First-principles data

TASK run on Ge2 Sn1 (space group Pmm2) finished: DOS within ~0.4 eV of EF = 0.042 states/eV per atom
LDA (VWN) run on Cu7 Ni1 (space group P2/m) finished: DOS within ~0.4 eV of EF = 0.439 states/eV per atom
r2SCAN+SOC run on Bi2 Fe1 Zr6 (space group P31m), point defect Sb(Bi), 1 in 6 (remark: doubtful: the cells may differ in a second way, such as a distortion that only some of them made, so their differences needn't come from the stated change) finished: DOS within ~0.4 eV of EF = 0.861 states/eV per atom
DFT (PBEsol) run on CrB-type HfPt, point defect V(Hf)^{×}, 24-atom cell finished: DOS within ~0.4 eV of EF = 0.558 states/eV per atom